Simulation summary

[r2SCAN] Y17Bi3HF59 (No. 6): volume = 12.2 Å³/atom
[r2SCAN] TiNb3 (P2/m): volume = 17.8 Å³/atom
[r2SCAN] BiSc2O2(103) surface (No. 139): work function = 3.76 eV
[linear response in r²SCAN] Cu7Be6 (No. 166), spin-orbit: if heavy: electron-phonon coupling λ = 0.40
[r2SCAN] Re2Os7Pt (No. 187): volume = 14.2 Å³/atom
[r2SCAN] SrLaTi2O5N (Pc): shear modulus = 89 GPa, Young's modulus = 228 GPa
[r²SCAN+rVV10] BaMn2Te6 (No. 139): largest atomic moment = 4.23 μB, magnetisation = 0.00 T, size of the spin polarisation at Fermi level = 0.00 %, lead of parallel spins over the best other order = -340 meV per magnetic atom
[r²SCAN+U] NiHfSi2O7 (C2), temperature: 300 (remark: without scattering by spins): lattice thermal conductivity in its best direction at 300 K by the Boltzmann equation in r2SCAN+U = 3.84 W/(m K), mean lattice thermal conductivity with one isotope of each element at 300 K by the Boltzmann equation in r2SCAN+U = 3.64 W/(m K), lattice thermal conductivity along a at 300 K by the Boltzmann equation in r2SCAN+U = 3.25 W/(m K), lattice thermal conductivity along b at 300 K by the Boltzmann equation in r2SCAN+U = 3.79 W/(m K), lattice thermal conductivity along c at 300 K by the Boltzmann equation in r2SCAN+U = 3.79 W/(m K)
[TASK] InWO4 (No. 62): calculated band gap = 4.08 eV
[r2SCAN] KVMoO6 (Cc): electronic permittivity by r2SCAN = 4.75
[HSE06] Ti4WO11 (C2/m): energy of formation = -2.91 eV/atom
[DD-RSH-CAM with spin-orbit coupling] Cs2SnTe4 (No. 5): calculated band gap = 2.27 eV